Simulation summary

We ran PBEsol on HSE06 geometries on a substitutional Mg impurity at the Si site complexed with a substitutional vanadium impurity at the Si site in 4H-SiC (4H polytype, charge +1, spin 1, on the hexagonal site of Si and the quasi-cubic site of Si, about Cs symmetry, nucleus: C with 3 Si at 1.84 to 1.86 Å and 1 Mg at 2.13 Å, with the most spin, mean of 2 alike) and found that its ¹³C Fermi contact term a is 10.7 MHz, its ¹³C anisotropic hyperfine parameter b (A∥ = a + 2b) is 15.0 MHz and its integrated spin magnetization in the atom's Voronoi volume is 0.328 electrons.
We ran HSE on a Ni_C center in C [#227] (charge -1, spin 3/2, about Td symmetry, nucleus: C with 4 C at 1.50 to 1.55 Å, 2.56 Å from the atom with the most spin, mean of 12 alike) and found that its ¹³C Fermi contact term a is -1.58 MHz, its ¹³C anisotropic hyperfine parameter b (A∥ = a + 2b) is 0.85 MHz, its integrated spin magnetization in the atom's Voronoi volume is 0.009 electrons, its PAW-sphere s spin population of the atom is -0.001 electrons and its integrated p spin density inside the atomic PAW sphere is -0.003 electrons.